Task: estimate the HSE06 on r²SCAN geometries result for a Zn atom (bonded to 5 O; to 4 O without the defect; 2.89 Å from the defect) at interstitial H (charge +1; as a hydroxyl; nearest metals Ga at 2.5 Å, Zn at 2.5 Å, Zn at 2.9 Å, In at 3.1 Å and In at 3.4 Å) in low-density amorphous InGaZnO₄ (5.24 g/cm³) (remark: such values missed their lab check; a learned potential made the glass).
Answer: quadrupole coupling C_Q of ⁶⁷Zn 17.9 MHz